Simulation summary

Q: What does r²SCAN give for aluminum incorporated on the tin sublattice in Co4Ga3Sn intermetallic (space group R-3m, No. 166) (1 of 4 replaced) (remark: doubtful)?
A: The electronic density of states near the Fermi level (within about 0.4 eV) is 0.375 states/eV per atom, the spin polarisation in the vicinity of the Fermi level is 11.44 %, the net spin magnetic moment per cell is 8.458 μ_B and the largest local magnetic moment (spin contribution) is 0.969 μ_B.